DFT results

Task: estimate the DFT-PBE result for trigonal CrCuSeTe in P3m1 (+1.6% uniaxial strain along [0001]).
Answer: mean density of states in a window of roughly ±0.2 eV centred on EF 0.231 states/eV per atom, ⟨vF⟩ 3.134 10⁵ m/s, spin polarization around the Fermi energy 70.91 % and maximum local spin moment 2.837 Bohr magnetons

Q: What does DFT (LDA) give for hexagonal ThPt5 in P6/mmm?
A: The mean density of states in a window of roughly ±0.2 eV centred on EF is 0.756 states/eV per atom.

Q: What does DFT-PBE give for rhombohedral Ag2Cu2Al in R3m (-0.8% biaxial strain in the (0001) plane)?
A: The mean density of states in a window of roughly ±0.2 eV centred on EF is 0.284 states/eV per atom.

Q: What does DFT-PBEsol give for orthorhombic Hf2ZrWSi4 in Pmm2?
A: The mean density of states in a window of roughly ±0.2 eV centred on EF is 0.500 states/eV per atom.

Q: What does PBE+rVV10L give for Cu2MgSnS4 in P-3m1?
A: The mean density of states in a window of roughly ±0.2 eV centred on EF is 0.645 states/eV per atom.

Task: estimate the GFN1-xTB (tight binding) result for PbSi4CGe4 in R3m (at 4 GPa).
Answer: mean density of states in a window of roughly ±0.2 eV centred on EF 0.322 states/eV per atom

Q: What does DFT-PBEsol give for tetragonal Mn2Fe2PdNi3 in P4mm (+0.75% uniaxial strain along [001])?
A: The mean density of states in a window of roughly ±0.2 eV centred on EF is 0.793 states/eV per atom, the spin polarization around the Fermi energy is -38.97 %, the maximum local spin moment is 3.428 Bohr magnetons, the E(ε) − E(0) is 0.190 meV per atom and the uniaxial stress (+ tensile, − compressive) is 0.758 GPa.

Task: estimate the DFT (LDA) result for Ag2Cu3NiSn2 in R3m (at 3 GPa).
Answer: mean density of states in a window of roughly ±0.2 eV centred on EF 0.339 states/eV per atom

Task: estimate the GFN1-xTB (tight binding) result for orthorhombic ordered Sn0.1Ge0.9 in Imm2 (at 4 GPa).
Answer: mean density of states in a window of roughly ±0.2 eV centred on EF 0.038 states/eV per atom

Task: estimate the RPBE result for trigonal Ga2NAs in P3m1 (+2% uniaxial strain along [11-20]).
Answer: mean density of states in a window of roughly ±0.2 eV centred on EF 0.131 states/eV per atom

Task: estimate the DFT (LDA) result for LiPtGa2 in Fm-3m.
Answer: mean density of states in a window of roughly ±0.2 eV centred on EF 0.223 states/eV per atom, ⟨vF⟩ 10.79 10⁵ m/s, GH 33.71 GPa, isotropic Young's modulus in the Voigt–Reuss–Hill (VRH) scheme 92.76 GPa, C11 136.6 GPa and C12 118.5 GPa

Q: What does rSCAN give for orthorhombic MoNiCuAl in Pmmm?
A: The mean density of states in a window of roughly ±0.2 eV centred on EF is 0.956 states/eV per atom and the ⟨vF⟩ is 2.696 10⁵ m/s.